Simulation summary

crystal; space group; system; functional; result
alpha-Bi2SeO5; -; under biaxial strain of +3% in the (010) plane; r2SCAN+D3(BJ); "energy relative to the unstrained cell 7.789 meV/atom; mean in-plane stress, positive in tension 2.470 GPa"
NiAs-type NbS; P63/mmc; -0.75% uniaxial strain along [11-20]; MACE-MPA-0 (machine-learned potential); "energy relative to the unstrained cell 0.414 meV/atom; uniaxial stress, positive in tension -1.129 GPa"
C10H6Se2; P-1; under biaxial strain of -1% in the (001) plane; r2SCAN+D3(BJ); "energy relative to the unstrained cell 0.190 meV/atom; mean in-plane stress, positive in tension -0.259 GPa"
SnCuO2; C2/m; under biaxial strain of -1.5% in the (010) plane; MACE-MPA-0+D3(BJ) (machine-learned potential); "energy relative to the unstrained cell 2.000 meV/atom; mean in-plane stress, positive in tension -1.258 GPa"